tetragonal GdNiSi (I4_1md)
functional: SevenNet-0 (machine-learned potential)
heat of formation: -0.82 eV/atom

stannite-type CuMn2InSe4, +1% strain along the [110] axis, no transverse cell relaxation
functional: vdW-DF-C09
magnetization M: 0.00 μB per atom